compound  symmetry  system  functional  surface energy γ [J/m²]
Sc6Si2C  Fm-3m  (111) surface, 20.0 Å film  r²SCAN  1.25